Calculated properties

* NbW₂S₃Te₃ (space group No. 8), substitutional nitrogen impurity at the sulfur site (site 2 of 3), 1 out of 9: r²SCAN+rVV10+SOC DOS within ~0.4 eV of EF 0.367 states/eV per atom
* HfCuSn (space group No. 139), substitutional lead impurity at the tin site, 1 out of 10: r²SCAN+rVV10 DOS within ~0.4 eV of EF 0.346 states/eV per atom
* HfV2B6 (space group P-31m), C substituting for B, 1 in 18: r²SCAN DOS within ~0.4 eV of EF 0.436 states/eV per atom
* Nb₁₈SeS₁₇ (space group No. 160): HSE06 DOS within ~0.4 eV of EF 0.512 states/eV per atom
* Hf₂RhAl₃ (space group No. 166), substitutional germanium impurity at the aluminum site, 16.7% Ge doping: LDA DOS within ~0.4 eV of EF 0.768 states/eV per atom
* Nb₄WMo (space group No. 10): r²SCAN DOS within ~0.4 eV of EF 0.898 states/eV per atom
* PdCuSn₄ (space group No. 69), neutral vacant tin site, 24-atom supercell: GGA-PBEsol DOS within ~0.4 eV of EF 0.431 states/eV per atom
* ZrTi₃C₂S₂ (space group No. 156): revTPSS DOS within ~0.4 eV of EF 0.291 states/eV per atom
* SnSi₅C₂Ge₄ (space group No. 1), neutral tin-on-silicon antisite (site 5 of 5), 24-atom supercell: GFN1-xTB (tight binding) (remark: doubtful: the cells may differ in a second way, such as a distortion that only some of them made, so their differences needn't come from the stated change) DOS within ~0.4 eV of EF 0.262 states/eV per atom
* InCr₄NiSe₈ (space group No. 119), substitutional iodine impurity at the selenium site (next to 3 Cr and 1 Ni), 1 out of 16: WC (remark: doubtful) DOS within ~0.4 eV of EF 0.380 states/eV per atom, spin polarization near the Fermi level 73.21 %, net spin magnetisation per cell 22.8 μ_B, largest atomic spin magnetic moment 3.010 μ_B
* Zr2InAl (space group I-4m2): HISS DOS within ~0.4 eV of EF 0.348 states/eV per atom
* TiRu₆Al₅ (space group No. 12): LDA DOS within ~0.4 eV of EF 0.755 states/eV per atom